First-principles data

| formula | theory | interface dipole [eV] |
|---|---|---|
| hexagonal InGaO3(0001) deposited on β-Ag2MoO4(111) | r2SCAN+rVV10 | 1.46 |
| SiC(111)B [F-43m] deposited on cubic BP(111)A, fit 3 | r2SCAN+rVV10 | -0.40 |
| rhombohedral BaTiO3(11-20) deposited on orthorhombic KCuO2(110) | r2SCAN+rVV10 | 1.95 |
| SnS2 on BiOI | r2SCAN+rVV10 | 0.039 |
| Pm-3m ScPd3(110) on F-43m InSb(110) | r2SCAN+rVV10 | -0.13 |
| cubic Ir(111) deposited on SiO2(100) [I-42d] | r2SCAN+rVV10 | -0.12 |
| I41md NbP(001) on Fm-3m Cs2PbCl6(100) | r2SCAN+rVV10 | 0.32 |
| F-43m SiGe(110) on P4/nmm PbBrF(001) | r2SCAN+rVV10 | -0.06 |
| D0a TaNi3(010) deposited on zircon-type NbBO4(110) | r2SCAN+rVV10 | -1.89 |
| Pnma BaCu2S2(100) on Pnma SrCaGe(001) | r2SCAN+rVV10 | 1.40 |
| I41md TaP(001) on P-4m2 InGaP2(100) [zincblende (110)] | r2SCAN+rVV10 | -0.61 |
| orthorhombic Ca2Ge(100) deposited on cubic RuSi(100) | r2SCAN+rVV10 | -2.44 |